According to RPBE on rescaled r2SCAN geometries, the Mg-Cl complex formed by replacing two Cu atoms with one Mg and one Cl in Cu [No. 225] (108 atoms in the defect-free supercell) (remark: not checked against measurements; only an order of magnitude, with no vibrational entropy) has an equilibrium log₁₀[c_pair/(c1 c2)] in dilute solution at 100 °C (c1 and c2 for unpaired atoms, all concentrations per host atom) of 4.1 and an equilibrium log₁₀[c_pair/(c1 c2)] in dilute solution at 400 °C (c1 and c2 for unpaired atoms, all concentrations per host atom) of 2.8.